r²SCAN run on CuNiPt in I4mm, #107 finished: net spin moment = 0.32 μB/atom
r²SCAN run on Cd₃Zr in Pm-3m, #221 finished: net spin moment = 0.00 μB/atom
r2SCAN+U run on Na2Tl3PuO6 in C2/m finished: net spin moment = 0.00 μB/atom
r²SCAN run on Ni₁₄TaZn in P4/mmm, #123 finished: net spin moment = 0.44 μB/atom
r²SCAN run on CaO₆Rh₃ in P2₁/m, #11 finished: net spin moment = 0.00 μB/atom
r2SCAN+U run on AlCu₂FeO₇Sr₂ in Ima2, #46 finished: net spin moment = 0.00 μB/atom
r²SCAN run on Pt₅TaTi₆ in P2/m, #10 finished: net spin moment = 0.00 μB/atom
r2SCAN+U run on Cu₃FeLa₂O₁₀Sr₂ in Pbam, #55 finished: net spin moment = 0.00 μB/atom
r²SCAN run on Co₂CrIr in Cmcm, #63 finished: net spin moment = 0.24 μB/atom
r²SCAN run on V2Pd8Ge in Immm finished: net spin moment = 0.00 μB/atom
r²SCAN run on La5SnGe2 in I4/mcm finished: net spin moment = 0.34 μB/atom
r2SCAN+U+rVV10 run on Cs2NiO2 in I4/mmm finished: net spin moment = 0.00 μB/atom